Simulation summary

P2Te3 [C2/m] by PET-MAD-S 1.6+D3(BJ) (machine-learned potential) -> bulk elastic modulus 24 GPa